DFT-HSE06 run on Li4H(NH2)3 [#1] finished: magnetization M = 0.0 μB/atom
HSEsol run on Cs3Li3TeSe2 [#59] finished: calculated band gap = 3.1 eV
DFT-r2SCAN run on lautite (CuAsS) [#62] finished: crystal density = 4.90 g/cm³, energy above the convex hull of competing phases = -12 meV per atom, E_coh = 3.48 eV per atom; vs experiment: CuAsS (lautite, Pna21): density = 4.9 g/cm³
DFT-HSE06 run on CrVO4-type InPO4 [Cmcm] finished: calculated min. direct gap = 4.75 eV